First-principles data

| crystal | system | theory | remark | result |
|---|---|---|---|---|
| CH3C(O)CHCHCHC(a) → CH3C(O)CHCCHC(a) + H(a) on the Ru(0001) facet | - | rev-vdW-DF2 | not checked against measurements | ΔE of reaction with adsorbates at infinite separation -0.26 eV |
| bare (001) face of TiSi2 in the C54 structure (Strukturbericht notation) | reaction HfCp2Me2 → Hf(C5H5)Me2* + C5H5* (HfCp2Me2 = bis(cyclopentadienyl)dimethylhafnium), 1.57 nm² surface unit cell | optB88-vdW//r2SCAN+rVV10 | not checked against measurements; other bonds change too; the slab has a lower form | reaction energy with the products still adsorbed, referenced to the separated reactants -2.42 eV |
| adsorbate-free α-Al2O3(0001) | etch step HCl(g) → Cl (on 1 Al) + H (on 1 O) (HCl splitting its H-Cl bond, starting over Al and O), surface unit cell of 1.37 nm² | HSE06-D3(BJ)//r2SCAN+rVV10 | not checked against measurements | reaction energy referenced to the separated reactants -2.28 eV |
| beta-Si3N4 (0001) with 6.0 OH and 6.0 NH groups per nm² | reaction O-H* + Ru(EtCp)(dmpd) → O-Ru(EtCp)* + Hdmpd (Ru(EtCp)(dmpd) = (2,4-dimethylpentadienyl)(ethylcyclopentadienyl)ruthenium), 1.50 nm² surface unit cell | r2SCAN+rVV10 | not checked against measurements; the slab has a lower form | reaction energy with the products still adsorbed, referenced to the separated reactants -0.44 eV; ΔE, separated reactants → separated products 1.26 eV; E_des of the gaseous product 1.70 eV |